DFT results

the rutile MgF2(110) surface in P42/mnm (13.1 Å film) was studied in LDA, where its VBM depth below vacuum equals 8.98 eV.
A neutral Se-on-Sn antisite (next to 2 S and 2 Se) in a sheet of Sn3Se3S (28-atom cell) was studied in PBEsol (remark: doubtful), where its VBM depth below vacuum equals 5.03 eV.
the rhombohedral InAsF6(11-20) surface in R-3 (11.4 Å film) was studied in HSE06, where its VBM depth below vacuum equals 8.71 eV.
Within HSE06+D3(BJ), an isolated sheet of rhombohedral UO2F2 in R-3m (1 layer) is found to have a VBM depth below vacuum of 10.36 eV.
the trigonal Cd5ZnS2Se4(10-10) surface in P31m (12.6 Å film) was studied in r2SCAN, where its VBM depth below vacuum equals 6.07 eV.
Within vdW-DF-cx, the hexagonal LiBC(11-20) surface in P63/mmc (6.9 Å film) is found to have a VBM depth below vacuum of 4.58 eV.
the orthorhombic BaTeI(010) surface in Immm (16.2 Å film) was studied in PBEsol+D3(BJ), where its VBM depth below vacuum equals 4.78 eV.
The (11-20) surface of CsRbZn2P2 in P-3m1 (4.1 Å film) was studied in LDA, where its VBM depth below vacuum equals 2.82 eV.